crystal	system	method	remark	shortest edge of the pseudocubic cell [Å]	middle edge of the pseudocubic cell [Å]	longest edge of the pseudocubic cell [Å]
m-phase Hf$_{0.5}$Zr$_{0.5}$O$_{2}$ (P21/c) with a cerium content of 12.5% of all cations	clamped to the polar phase's (001) plane at +2% biaxial strain, in its own lowest orientation, one quasi-random Hf14Zr14Ce4O64 cell	r2SCAN	not checked against measurements	5.201	5.207	5.411
P42/nmc tetragonal HfO$_{2}$, Al on 12.5% of cation sites, compensating O vacancies on 3.12% of O sites	clamped to the polar phase's (001) plane at -2% biaxial strain, in its own lowest orientation, one quasi-random Hf28Al4O62 cell	r2SCAN+rVV10	not checked against measurements; the tetragonal cell is distorted, and is tetragonal only on average	4.874	5.143	5.222
monoclinic (P21/c) Hf0.5Zr0.5O2 with Y on 6.25% of the cation sites and Ta on 6.25% of the cation sites	clamped to the polar phase's (001) plane at 0% biaxial strain, in its own lowest orientation, one quasi-random Hf14Zr14Y2Ta2O64 cell	LDA	not checked against measurements	5.007	5.202	5.225
m-phase HfO$_{2}$ (P21/c) with a silicon content of 6.25% of all cations	clamped to the polar phase's (001) plane at +3% biaxial strain, in its own lowest orientation, one quasi-random Hf30Si2O64 cell	LDA	not checked against measurements	5.015	5.097	5.363
tetragonal (P42/nmc) HfO2 with Ba on 6.25% of the cation sites and compensating vacancies on 3.12% of the O sites	clamped to the polar phase's (001) plane at 0% biaxial strain, in its own lowest orientation, one quasi-random Hf30Ba2O62 cell	PBEsol	not checked against measurements; the tetragonal cell is distorted, and is tetragonal only on average	5.016	5.104	5.273
tetragonal (P42/nmc) Hf0.5Zr0.5O2 with V on 6.25% of the cation sites and N on 3.12% of the anion sites	stress-free, one quasi-random Hf15Zr15V2O62N2 cell	PBEsol	not checked against measurements	5.050	5.058	5.191
P21/c Hf$_{0.5}$Zr$_{0.5}$O$_{2}$ co-doped with 6.25% Gd and 3.12% Ti on the cation sublattice, charge-compensated by vacancies on 1.56% of O sites	stress-free, one quasi-random Zr15Hf14Gd2TiO63 cell	r2SCAN+rVV10	not checked against measurements	5.143	5.216	5.285
P42/nmc tetragonal ZrO$_{2}$, Sc on 6.25% of cation sites, compensating O vacancies on 1.56% of O sites	clamped to the polar phase's (001) plane at 0% biaxial strain, in its own lowest orientation, one quasi-random Zr30Sc2O63 cell	r2SCAN+rVV10	not checked against measurements	5.060	5.073	5.260